Computed values

MnFe3 in Pm-3m
functional: DFT-r2SCAN
total magnetic moment per atom: 0.72 Bohr magnetons per atom